Calculated properties

Calculations on Ta_Ti in TiNbGe4 (F222) (doped with 25% tantalum) with PBEsol yield an average DOS within approximately ±0.4 eV of the Fermi level of 0.372 states/eV per atom.

With PBE, we obtain for N substituting for O (site 3 of 4) in LuScSi2O7 (C2) (1 in 21) a unit-cell parameter a of 6.680 Å, a lattice constant b of 8.732 Å, a cell length c of 4.756 Å, a ⟨d⟩ from the doped site to its 2 NNs of 1.703 Å and a change in average atomic volume of 0.559 %.

Calculations on InGaAlAs3 (Imm2) with PBE yield a theoretical minimum direct energy gap of 0.274 eV.

Calculations on the (110) surface of WGe2 (I4/mmm) (film thickness 9.5 Å) with PBE yield a workfunction of 4.42 eV.

With Stillinger-Weber (force field), we obtain for the (10-10) surface of greenockite (CdS) (film thickness 18.2 Å) a surface formation energy of 0.80 J/m².

With PBE+D4, we obtain for the (001) surface of rock-salt KF (film thickness 16.3 Å) a theoretical band-gap energy of 5.31 eV. As measured, bulk KF (rocksalt, Fm-3m) has a band gap of 10.7 eV.

With WC, we obtain for the (010) surface of ordered Hf0.5Zr0.5O2 (Cmmm) (film thickness 13.8 Å) an E_vac − E_CBM of 3.91 eV.

With HSE06@PBE, we obtain for a (110)-cut slab of ordered Cd0.5Zn0.5Te (thickness of about 9 Å, with substitution of the outermost Te by Se) an E_vac − E_CBM of 3.92 eV.

With r2SCAN, we obtain for TiSi2-type TiGe2 an average DOS within approximately ±0.2 eV of the Fermi level of 0.331 states/eV per atom.

Calculations on the (10-10) surface of 2H-GaAs (film thickness 6.9 Å) with PBE yield an ionization energy of 4.93 eV. Experimentally, GaAs (F-43m) has an ionisation energy of 5.4 eV.

With PBE+U, we obtain for TiW2NbO8 (Pmmm) an average DOS within approximately ±0.4 eV of the Fermi level of 0.473 states/eV per atom.

With MS2, we obtain for Al_In^{×} in ordered In0.5Al1.5O3 (R3) (40-atom supercell, referenced to the pure elements) (remark: doubtful: it includes the strain energy of another functional's geometry) a defect formation energy of -3.18 eV.